## B adatom on the mixed Al/Co-terminated CoAl(110) surface, boron coverage of 1.5 nm⁻², most stable position
rev-vdW-DF2 results
remark: this method missed its lab check on pure metals
energy of adsorption per boron atom from BH$_3$ gas with 3/2 H$_2$ gas given off (negative for an exothermic process): -0.97 eV

## F_ad on the (110) face of Nb, fluorine coverage of 1.6 nm⁻², most stable position
r2SCAN+rVV10 on rescaled rev-vdW-DF2 geometries results
remark: the same calculation in rev-vdW-DF2 missed its lab check on pure metals
E$_{ads}$(F) with μ_F = E(HF, g) − ½ E(H$_2$, g), negative if exothermic: -2.33 eV

## B_ad on the (100) face of W, boron coverage of 1.2 nm⁻², most stable position
RPBE on rescaled rev-vdW-DF2 geometries results
remark: the same calculation in rev-vdW-DF2 missed its lab check on pure metals
energy of adsorption per boron atom from BH$_3$ gas with 3/2 H$_2$ gas given off (negative for an exothermic process): -2.24 eV

## clean AlAs(001)-c(4×4)β, reaction InCH3(g) → InCH3* (adsorption of a growth species), 1.28 nm² cell
r2SCAN+rVV10 results
remark: not checked against measurements; a bond of the slab itself opens
adsorption energy, negative when bound: -1.99 eV